DFT results

CoTi$_4$S$_8$ in C2/m, neutral vacant cobalt site, Co-rich conditions by DFT (r2SCAN) => formation enthalpy 0.67 eV
cubic Sc$_2$O$_3$, nitrogen atom occupying an oxygen lattice site neighboring a zirconium atom occupying a scandium lattice site by hybrid DFT (HSE06) (remark: shallow levels aren't counted) => lowest stable charge state -2 e